Computed values

HfO2(001) (monoclinic, fluorinated, bridging F: 7.6 nm⁻²), N atom (bonded to 2 H and C, and to Hf of the surface; donating an H bond to O) of intact adsorbed aniline, coverage 0.95 per nm²
functional: r2SCAN ΔSCF on r2SCAN+rVV10 geometries
remark: not checked against measurements; one of several forms of this termination; the surface is metastable, as it has a lower form
N 1s core-level shift (CLS) referenced to N bonded to 2 H and C in a free aniline molecule: 0.62 eV
initial-state part of the N 1s shift (relative to N bonded to 2 H and C in gaseous aniline): 1.91 eV
final-state (screening) part of the N 1s shift (relative to N bonded to 2 H and C in gaseous aniline): -1.29 eV

alpha-Al2O3 (R-3c), C on O's site next to Ca on Al's site, charge 0, spin 1/2, about C1 symmetry, nucleus: Al with 6 O at 1.84 to 2.02 Å, 2.56 Å from the atom with the most spin
functional: DD-PBE0 on HSE06 geometries
remark: this charge is never the stable one
²⁷Al C_Q: 2.01 MHz
spin-up minus spin-down electron count in the atom's Voronoi cell: 0.005 electrons

molybdenum (Im-3m, #229), (100) cleavage through a layer of substitutional Pb on Mo sites, 2.52 Pb per nm² or 1 per 4 primitive cells of the plane, neutral cell, cut between atomic planes 1.58 Å apart
functional: r2SCAN
remark: r2SCAN probably overstates the clean faces' magnetism
rigid decohesion energy at an opening of 0.25 Å: 0.378 J m-2
rigid decohesion energy at an opening of 0.45 Å: 0.972 J m-2
rigid decohesion energy at an opening of 0.65 Å: 1.657 J m-2
rigid decohesion energy at an opening of 0.9 Å: 2.503 J m-2
rigid decohesion energy at an opening of 1.4 Å: 3.892 J m-2
unrelaxed W_sep at large separation: 6.093 J m-2

diffusion of the pair of substitutional Cu and a vacancy on Ni sites in bulk CsCl-type NiAl
functional: r2SCAN
remark: not checked against measurements
activation barrier for migration: 2.82 eV